With r2SCAN with HSE06 band edges, we obtain for Sc on the Mg site in magnesium carbodiimide (MgCN2) in R-3m (remark: further charges may be stable) an ε(-1/+1) − E_v of 3.75 eV, an E_c − ε(-1/+1) of 1.34 eV, an ε(-2/-1) − E_v of 4.78 eV and an E_c − ε(-2/-1) of 0.30 eV.
With r2SCAN+rVV10 with HSE06 band edges, we obtain for Cl on the S site in galena (lead sulphide) (remark: further charges may be stable) an ε(0/+1) − E_v of 0.80 eV and an E_c − ε(0/+1) of 0.00 eV.
Calculations on a vacancy on the Nb sublattice in tetragonal yttrium orthoniobate in I41/a with r2SCAN with HSE06 band edges yield an ε(-1/0) − E_v of 2.10 eV, an E_c − ε(-1/0) of 3.36 eV, an ε(-2/-1) − E_v of 2.28 eV and an E_c − ε(-2/-1) of 3.18 eV.
Calculations on a vacancy on the O sublattice adjacent to F on the O site in zinc(II) oxide (ZnO) with PBE0 yield an ε(+1/+3) − E_v of 1.56 eV.
With r2SCAN with HSE06 band edges, we obtain for O on the N site in lithium carbodiimide (Li2CN2) in I4/mmm an ε(0/+1) − E_v of 2.88 eV, an E_c − ε(0/+1) of 2.01 eV, an ε(-1/0) − E_v of 3.58 eV and an E_c − ε(-1/0) of 1.31 eV.
Calculations on a vacancy on the Al sublattice in monoclinic aluminium niobate with DFT-HSE06 yield an ε(-3/-2) − E_v of 2.09 eV and an E_c − ε(-3/-2) of 2.58 eV.
Calculations on N on Se's site in WMoSe4 in Cmm2 (site 4e at 0 0.38 0.83) with r2SCAN+rVV10 with HSE06 band edges yield an ε(-1/0) − E_v of 0.33 eV and an E_c − ε(-1/0) of 1.17 eV.
Calculations on Al on the Zn site in Zn3Se2S in Cc (site 4a at 0.0 0.24 0.51) with DFT-HSE06 yield an ε(0/+1) − E_v of 2.65 eV and an E_c − ε(0/+1) of 0.03 eV.
Calculations on O on S's site in MgS in F-43m with DD-RSH-CAM yield an ε(+1/+2) − E_v of 0.48 eV, an E_c − ε(+1/+2) of 5.12 eV, an ε(0/+1) − E_v of 0.56 eV, an E_c − ε(0/+1) of 5.05 eV, an ε(-1/0) − E_v of 5.56 eV and an E_c − ε(-1/0) of 0.04 eV.
Calculations on interstitial H in cadmium beryllium sulfide (Cd3BeS4) in I-42m with r2SCAN with HSE06 band edges yield an ε(-1/+1) − E_v of 2.11 eV and an E_c − ε(-1/+1) of 0.60 eV.
With DD-RSH-CAM, we obtain for La on Ba's site in Ba2MgB6O12 in R-3 an ε(-1/+1) − E_v of 7.29 eV, an E_c − ε(-1/+1) of 2.18 eV, an ε(-3/-1) − E_v of 8.03 eV and an E_c − ε(-3/-1) of 1.44 eV.
With r2SCAN+rVV10 with HSE06 band edges, we obtain for Ho on the Sr site in Sr4SbAsO in I4mm (site 4b at 0 0.5 0.16) (remark: 4f levels left out) an ε(0/+1) − E_v of 1.73 eV and an E_c − ε(0/+1) of 0.01 eV.
With PBE0, we obtain for C on Si's site next to O on N's site in beta-Si3N4 in P63/m (remark: some electrons of C_Si–O_N(-3) may be the host's own) an ε(-3/-2) − E_v of 5.41 eV.
With DFT-HSE06, we obtain for Co on the Zr site in baddeleyite (zirconium oxide) an ε(-1/+2) − E_v of 0.83 eV, an E_c − ε(-1/+2) of 4.37 eV, an ε(-2/-1) − E_v of 1.93 eV and an E_c − ε(-2/-1) of 3.28 eV.
With DD-RSH-CAM, we obtain for Te on the Sb site in hexagonal trirubidium antimonide an ε(0/+1) − E_v of 0.99 eV and an E_c − ε(0/+1) of 0.02 eV.
With DFT-HSE06, we obtain for Pm on Zn's site in Zn4P6ON12 in I-43m (remark: further charges may be stable; 4f levels left out) an ε(0/+1) − E_v of 4.17 eV and an E_c − ε(0/+1) of 0.47 eV.
With r2SCAN with HSE06 band edges, we obtain for interstitial P in calcium gallium phosphide (Ca3Ga2P4) in C2/c (remark: further charges may be stable) an ε(-1/+1) − E_v of 0.47 eV and an E_c − ε(-1/+1) of 1.22 eV.
Calculations on vanadium on the Cd site in mercury cadmium sulfide (Hg3CdS4) in Pmn21 with r2SCAN+rVV10 with HSE06 band edges (remark: further charges may be stable) yield an ε(+2/+3) − E_v of 0.28 eV, an E_c − ε(+2/+3) of 0.61 eV, an ε(+1/+2) − E_v of 0.33 eV and an E_c − ε(+1/+2) of 0.56 eV.
Calculations on Na on the Ba site in rocksalt barium sulphide with r2SCAN+rVV10 with HSE06 band edges yield an ε(-1/0) − E_v of 0.56 eV and an E_c − ε(-1/0) of 2.56 eV.
With DFT-HSE06, we obtain for Ni on Mg's site in MgCdO2 in R3m (remark: further charges may be stable) an ε(0/+1) − E_v of 0.86 eV and an E_c − ε(0/+1) of 1.31 eV.
Calculations on a vacancy on the Ga sublattice adjacent to Be on the Ga site in gallium(III) nitride (GaN) with DFT-HSE06 (remark: Be_Ga–v_Ga(0) can rearrange into a lower defect; Be_Ga–v_Ga can rearrange into a lower defect) yield an ε(-1/0) − E_v of 1.06 eV and an E_c − ε(-1/0) of 2.14 eV.
With DFT-r2SCAN, we obtain for Mg on Cu's site in Cu2O in Pn-3m an ε(0/+1) − E_v of 0.60 eV.
With r2SCAN with HSE06 band edges, we obtain for N on the O site in gallium aluminum oxide (GaAlO3) in Pna21 (site 4a at 0.02 0.68 0.06) an ε(0/+1) − E_v of 1.35 eV, an E_c − ε(0/+1) of 3.93 eV, an ε(-1/0) − E_v of 2.09 eV and an E_c − ε(-1/0) of 3.20 eV.
Calculations on P on Si's site in stannite Cu2ZnSiS4 in I-42m with DFT-HSE06 yield an ε(0/+1) − E_v of 1.70 eV, an E_c − ε(0/+1) of 0.84 eV, an ε(-1/0) − E_v of 1.88 eV and an E_c − ε(-1/0) of 0.66 eV.
Calculations on Sb on Ge's site in BeGeP2 in I-42d with r2SCAN with HSE06 band edges (remark: further charges may be stable) yield an ε(0/+1) − E_v of 1.39 eV and an E_c − ε(0/+1) of 0.23 eV.
Calculations on In on the Cd site in CdPtGeO5 in C2/c with r2SCAN with HSE06 band edges (remark: further charges may be stable) yield an ε(0/+1) − E_v of 1.82 eV and an E_c − ε(0/+1) of 0.55 eV.
Calculations on N on the O site adjacent to F on the O site in cubic yttrium(III) oxide with PBE0 yield an ε(+1/+3) − E_v of 1.87 eV, an ε(0/+1) − E_v of 2.52 eV and an ε(-2/0) − E_v of 5.74 eV.
Calculations on interstitial H in lead titanium oxide (PbTiO3) in C2/c with r2SCAN with HSE06 band edges yield an ε(-1/+1) − E_v of 3.02 eV and an E_c − ε(-1/+1) of 0.83 eV.
Calculations on a vacancy on the Hg sublattice in magnesium mercury telluride (MgHg2Te3) in Cmc21 with r2SCAN+rVV10 with HSE06 band edges yield an ε(0/+2) − E_v of 0.21 eV, an E_c − ε(0/+2) of 0.92 eV, an ε(-2/0) − E_v of 0.32 eV and an E_c − ε(-2/0) of 0.81 eV.
With r2SCAN with HSE06 band edges, we obtain for interstitial Na in B-tantalum(V) oxide (remark: further charges may be stable) an ε(0/+1) − E_v of 4.48 eV and an E_c − ε(0/+1) of 0.21 eV.
With DFT-r2SCAN, we obtain for a vacancy on the Mo sublattice adjacent to Cl on the S site in molybdenite (molybdenum(IV) sulfide) in P63/mmc an ε(-1/0) − E_v of 0.07 eV and an ε(-2/-1) − E_v of 0.58 eV.
Calculations on F on the O site in LiC2O2 in C2/m (site 4i at 0.19 0 0.13) with DFT-HSE06 yield an ε(0/+1) − E_v of 2.03 eV, an E_c − ε(0/+1) of 1.67 eV, an ε(-1/0) − E_v of 2.45 eV and an E_c − ε(-1/0) of 1.25 eV.